Calculated properties

Crystal  Symmetry  Case  Functional  Result
VPdAu  Pmmm  1 + 1 superlattice  DFT (LDA)  electronic DOS in a window of about ±0.4 eV centered on the Fermi energy 0.849 states/eV per atom
Ca4Zn2Al  R-3m  -  DFT-r2SCAN  formation energy per atom -0.2 eV/atom
K6OSeS  P-3m1  2 + 2 superlattice  MACE-MPA-0 (machine-learned potential)  mean atomic volume 29 Å^3/atom
Pt3Cu2  R-3m  -  r2SCAN+D3(BJ)-ATM  mean atomic volume 14 Å^3/atom